* 4H-carborundum, germanium atom occupying a silicon lattice site adjacent to interstitial fluorine (Ge_Si–F_i), 4H structure, charge state -1, at the silicon site coordinated by 4 carbon atoms at 1.88 to 1.89 Å: r²SCAN Bader charge of C (one atom 3.0 Å from the defect's centre) -2.49 e, Bader charge of Si (mean over 2 atoms 3.1 Å from the defect's centre) 2.79 e, Bader charge of C (mean over 2 atoms 3.3 Å from the defect's centre) -2.74 e, Bader charge of Si (mean over 2 atoms 3.4 Å from the defect's centre) 2.79 e, Bader charge of Si (one atom 4.0 Å from the defect's centre) 2.78 e, Bader charge of Si (one atom 4.6 Å from the defect's centre) 2.79 e